r2SCAN run on InGa3Sb3As (space group Cm) finished: computed Eg = 0.00 eV
HSE06 run on Ta2GaC MAX phase (space group P63/mmc), +1.2% uniaxial strain along [1-100] finished: computed Eg = 0.00 eV
HSE06+D3(BJ) run on triclinic arsenic monoxide (space group P-1, #2) finished: computed Eg = 0.00 eV
HSE06 run on orthorhombic ordered Sn0.125Ge0.125Si0.75 (space group Pmm2, #25), +1.5% shear strain between [010] and [001] finished: computed Eg = 0.76 eV
HSE06 run on monoclinic Ag2Au3 (space group C2/m, #12), -1.2% biaxial strain in the (001) plane finished: computed Eg = 0.00 eV
HSE06 run on tetragonal Sn3AgEu (space group I4mm, #107) finished: computed Eg = 0.00 eV
HSE06 run on BaSrCaFeO5 (space group Imm2) finished: computed Eg = 0.00 eV
WC run on tetragonal PdHf2Mg2 (space group I4/mmm, #139) finished: computed Eg = 0.00 eV